Calculated properties

Within r²SCAN, an excess Zr atom in non-crystalline Si3N4 (q = 0, average of the lowest-energy sites of the cells) (remark: a learned potential made the glass; the guest binds to a flaw of the glass in some cells) is found to have a Bader charge on the Zr atom of 2.11 e and a total spin magnetic moment of 0.0 μB.
A tungsten atom occupying a hafnium lattice site neighboring a zirconium vacancy (W_Hf–V_Zr) in HfZrO4 (hafnium zirconium oxide) (space group Pc) (polar orthorhombic phase, Hf and Zr in alternate (001) planes, charge 0, atom: Zr with 6 O at 1.98 to 2.30 Å, 3.4 Å from the defect) was studied in r²SCAN, where its ground-state q_Bader(Zr) equals 2.63 e and its defect-induced change in the Bader charge on zirconium equals -0.04 e.
Within r²SCAN on r²SCAN+rVV10 geometries, a surface Zr atom (bonded to 6 O, and to O of the adsorbate; 1.7 Å below the adsorbate-free surface's top heavy atom) beside intact adsorbed acetone on hydroxylated m-ZrO2(-111) slab with 4.5 bridge-bonded OH per nm² of surface (adsorbed at an areal density of 0.75/nm²) (remark: a bond of the surface opens) is found to have a ground-state partial charge on Zr from Bader analysis of 2.65 e and a Bader charge on Zr in the core-hole state, including the charge of the hole of 2.69 e.
Within r²SCAN, an excess Zr atom in non-crystalline W50Si20N30 (relaxed from the largest voids, site-averaged) (remark: a learned potential made the glass) is found to have a Bader effective charge of Zr at its stable site, positive for electron loss of 1.79 e, an atomic volume of Zr at its relaxed site from Bader analysis of 12.4 Å3, a μ(Zr) at the equilibrium site of 0 μB and a nearest-neighbor distance of Zr in the relaxed structure of 2.16 Å.
Within r²SCAN, a Zr atom (bonded to 6 O at 2.03 to 2.25 Å and 1 F at 2.09 Å; bonded to the added F; 3.2 Å into the orthorhombic Hf0.5Zr0.5O2 from the electrode's outer plane that the polarization points towards) at interstitial F (2.5 Å into the orthorhombic Hf0.5Zr0.5O2 from the electrode's outer plane that the polarization points towards) in a stack of W(001)/orthorhombic Hf0.5Zr0.5O2/W(001) stack with 6.0 extra O atoms per nm² (remark: one small model of the interface; the stack has a lower, rebuilt form; includes a wider rearrangement of the stack) is found to have a Bader partial charge q of zirconium (ground state) of 2.68 e and an electron gain on the core-hole atom in bands within about 1 eV of the Fermi level of 0.60.
Within r²SCAN on r²SCAN+rVV10 geometries, a Zr atom (bonded to 4 Cl, and to 2 N of the surface) of intact adsorbed ZrCl4 on bare GaN(10-10) (coverage 1.01 per nm²) is found to have a ground-state partial charge on Zr from Bader analysis of 2.34 e.
Within r²SCAN on r²SCAN+rVV10 geometries, a Zr atom (bonded to 4 N, and to 2 F of the surface) of intact adsorbed Zr(NMe2)4 on fluorinated monoclinic HfO2(-111) surface (18.3 F/nm²) (adsorbed at an areal density of 0.76/nm²) (remark: the surface is metastable, as it has a lower form; a bond of the surface opens) is found to have a ground-state partial charge on Zr from Bader analysis of 2.39 e, a Bader charge on Zr in the core-hole state, including the charge of the hole of 2.29 e and a gain in QTAIM electron population of the adsorbate due to the core hole (exaggerates the charge transfer) of 0.19.
Zirconium diffusion via vacancies in tetragonal Nb4N3 (niobium nitride) (space group I4/mmm) (substitutional on the Nb site, paired with V_Nb) was studied in r²SCAN, where its net atomic charge of Zr from Bader analysis, lowest-energy state equals 1.83 e, its magnetic moment of Zr in the lowest-energy state equals 0 μB, its relaxation volume in the lowest-energy state equals -0.6 Å3 and its closest Zr-N contact in the lowest-energy structure equals 2.22 Å.
Zr migration by the vacancy mechanism in Mo3Al (space group Pm-3n) (on Mo's site, paired with a vacancy of Mo) was studied in r²SCAN, where its net atomic charge of Zr from Bader analysis, lowest-energy state equals 1.28 e, its magnetic moment of Zr in the lowest-energy state equals 0 μB, its relaxation volume in the lowest-energy state equals 1.7 Å3, its closest Zr-Al contact in the lowest-energy structure equals 2.75 Å and its closest Zr-Mo contact in the lowest-energy structure equals 2.77 Å.
A Zr atom (bonded to 8 O at 2.10 to 2.53 Å; bonded to the added O; 2.9 Å into the monoclinic ZrO2(010) from the electrode's outer plane) at interstitial O (2.5 Å into the monoclinic ZrO2(010) from the electrode's outer plane) in a stack of monoclinic ZrO2(010) between TiN(001) electrodes with 5.5 more O per nm² was studied in r²SCAN (remark: one small model of the interface; includes a wider rearrangement of the stack; atoms move off their sites), where its Bader partial charge q of zirconium (ground state) equals 2.67 e and its electron gain on the core-hole atom in bands within about 1 eV of the Fermi level equals 0.44.
Within r²SCAN on r²SCAN+rVV10 geometries, a Zr atom (bonded to 4 N, and to O of the surface) of intact adsorbed Zr(NMe2)4 on non-crystalline Al2O3 carrying 7.2 OH per nm² of surface (adsorbed at an areal density of 0.45/nm²) (remark: one small patch, and a learned potential made the glass; the surface is metastable, as it has a lower form; at best metastable, as a reacted form is lower) is found to have a ground-state partial charge on Zr from Bader analysis of 2.37 e, a Bader charge on Zr in the core-hole state, including the charge of the hole of 2.28 e and a gain in QTAIM electron population of the adsorbate due to the core hole (exaggerates the charge transfer) of 0.12.